First-principles data

the reaction AlBr* → Al* + Br* on Mo(111) / rev-vdW-DF2 / Al-Br distance in the transition state (breaking bond) 3.22 Å / magnitude of the transition state's imaginary frequency (rigid slab) 25 cm-1 / net Bader charge on the adsorbate in the transition state -0.02 e / zero-point correction to the forward barrier 0.00 eV